According to PBEsol + Boltzmann transport, NiAs-type CuSn (remark: the same calculation in r2SCAN missed its lab check) has an a-axis phonon-limited resistivity at 673 K of 11.4 uOhm cm, a ρ_ph along the c axis at 673 K of 15.4 uOhm cm and an orientationally averaged phonon-limited resistivity at 673 K of 12.5 uOhm cm.
According to r²SCAN + Boltzmann transport, Al5Ni2Zr (I4/mmm, #139) (remark: this method missed its lab check) has an a-axis phonon-limited resistivity at 673 K of 26.8 uOhm cm, a ρ_ph along the c axis at 673 K of 61.0 uOhm cm and an orientationally averaged phonon-limited resistivity at 673 K of 33.0 uOhm cm.
According to r²SCAN + Boltzmann transport, CrB-type CaSi (Cmcm) (remark: this method missed its lab check) has an a-axis phonon-limited resistivity at 673 K of 95.1 uOhm cm, a phonon-limited electrical resistivity along b at 673 K of 171 uOhm cm, a ρ_ph along the c axis at 673 K of 58.7 uOhm cm and an orientationally averaged phonon-limited resistivity at 673 K of 89.9 uOhm cm.
At the RPBE + Boltzmann transport level, B19 MoRh (remark: the same calculation in r2SCAN missed its lab check; the phonons aren't converged; the lattice has imaginary phonons at 295 K in one or more functionals) shows an a-axis phonon-limited resistivity at 673 K of 34.3 uOhm cm, a phonon-limited electrical resistivity along b at 673 K of 28.3 uOhm cm, a ρ_ph along the c axis at 673 K of 32.6 uOhm cm and an orientationally averaged phonon-limited resistivity at 673 K of 31.6 uOhm cm.
At the PBEsol + Boltzmann transport level, titanium silicon carbide (Ti3SiC2) (P6_3/mmc, #194) (remark: the same calculation in r2SCAN missed its lab check) shows an a-axis phonon-limited resistivity at 673 K of 37.2 uOhm cm, a ρ_ph along the c axis at 673 K of 51.6 uOhm cm and an orientationally averaged phonon-limited resistivity at 673 K of 41.0 uOhm cm.
At the PBEsol + Boltzmann transport level, dizirconium silicide (Zr2Si) (I4/mcm, #140) (remark: the same calculation in r2SCAN missed its lab check) shows an a-axis phonon-limited resistivity at 673 K of 73.4 uOhm cm, a ρ_ph along the c axis at 673 K of 28.6 uOhm cm and an orientationally averaged phonon-limited resistivity at 673 K of 48.2 uOhm cm.
At the PBEsol + Boltzmann transport level, D019 Ir3Mo (remark: the same calculation in r2SCAN missed its lab check) shows an a-axis phonon-limited resistivity at 673 K of 32.5 uOhm cm, a ρ_ph along the c axis at 673 K of 31.3 uOhm cm and an orientationally averaged phonon-limited resistivity at 673 K of 32.1 uOhm cm.
At the PBEsol + Boltzmann transport level, Co2Si2Zr (I4/mmm, #139) (remark: the same calculation in r2SCAN missed its lab check) shows an a-axis phonon-limited resistivity at 673 K of 44.6 uOhm cm, a ρ_ph along the c axis at 673 K of 18.5 uOhm cm and an orientationally averaged phonon-limited resistivity at 673 K of 30.4 uOhm cm.
At the r²SCAN+SOC + Boltzmann transport level, YRu2Si2 (I4/mmm) (remark: the same calculation in r2SCAN missed its lab check) shows an a-axis phonon-limited resistivity at 673 K of 46.4 uOhm cm, a ρ_ph along the c axis at 673 K of 28.4 uOhm cm and an orientationally averaged phonon-limited resistivity at 673 K of 38.3 uOhm cm.
According to r²SCAN + Boltzmann transport, D022 niobium trialuminide (D0_22 structure) (remark: this method missed its lab check) has an a-axis phonon-limited resistivity at 673 K of 59.5 uOhm cm, a ρ_ph along the c axis at 673 K of 37.1 uOhm cm and an orientationally averaged phonon-limited resistivity at 673 K of 49.5 uOhm cm.
At the PBEsol + Boltzmann transport level, B2CoMo2 (Immm, #71) (remark: the same calculation in r2SCAN missed its lab check) shows an a-axis phonon-limited resistivity at 673 K of 51.6 uOhm cm, a phonon-limited electrical resistivity along b at 673 K of 38.3 uOhm cm, a ρ_ph along the c axis at 673 K of 65.6 uOhm cm and an orientationally averaged phonon-limited resistivity at 673 K of 49.4 uOhm cm.
According to PBEsol + Boltzmann transport, AlB2-type NbB2 (P6/mmm) (remark: the same calculation in r2SCAN missed its lab check) has an a-axis phonon-limited resistivity at 673 K of 22.9 uOhm cm, a ρ_ph along the c axis at 673 K of 22.0 uOhm cm and an orientationally averaged phonon-limited resistivity at 673 K of 22.6 uOhm cm.